Computed values

| formula | space group | theory | result |
|---|---|---|---|
| Fr2RbYCl6 | No. 225 | r²SCAN+rVV10 | distance to the next valence band 0.00 eV |
| Mg4In5 | No. 139 | DFT-r2SCAN | reflectance (450 nm) 89 %; reflectance (550 nm) 89 %; reflectance (633 nm) 89 %; reflectance (650 nm) 89 % |
| C30H18O6 | P-1 | r²SCAN+rVV10 | shear modulus 5.0 GPa; Young's modulus 13.1 GPa; Poisson ratio 0.32; density 1.51 g/cm³; hydrostatic bulk modulus 11.5 GPa; universal anisotropy index 2.5 |
| ordered BaAu2Sn0.5Ge1.5 | No. 115 | DFT-r2SCAN | interband ε2 (0.5 eV) 69; interband ε2 (0.75 eV) 29; interband ε2 (1 eV) 22; interband ε2 (1.25 eV) 20; interband ε2 (1.5 eV) 19; interband ε2 (2 eV) 11 |
| V4O3F9 | No. 1 | r²SCAN+U | bulk over shear modulus 0.64; longitudinal sound speed 5.01 km/s; transverse sound speed 3.57 km/s; mean sound speed 3.87 km/s; Debye temperature 495 K; minimum lattice thermal conductivity 1.3 W/(m K) |
| KLa(NH2)4 | No. 15 | DFT-r2SCAN | energy above hull 0.0 meV/atom; cohesive energy 3.62 eV/atom; density 2.37 g/cm³ |
| Sc2IrAu | No. 123 | DFT-r2SCAN | volume 17.9 Å³/atom |
| Cs2Pt3NpS6 | Fmmm | r²SCAN+rVV10 | hole mass (along a) 2.3 m_e; hole mass (along c) 3.4 m_e |
| SrFe2PN | No. 63 | DFT-r2SCAN | plasma frequency 0.82 eV; rms Fermi velocity 1.84 ×10⁵ m/s; resistivity times mean free path 159 ×10⁻¹⁶ Ω m²; lowest plasma frequency 0.52 eV; highest plasma frequency 1.08 eV; resistivity times mean free path along best axis 114 ×10⁻¹⁶ Ω m² |
| LiBaSbS3 | No. 55 | r²SCAN+rVV10 | distance to the next valence band 0.03 eV |
| Ni3Pt | No. 139 | DFT-r2SCAN | formation energy -0.09 eV/atom |
| LaAu7Zn5 | No. 44 | DFT-r2SCAN | resistivity times mean free path along worst axis 18.0 ×10⁻¹⁶ Ω m² |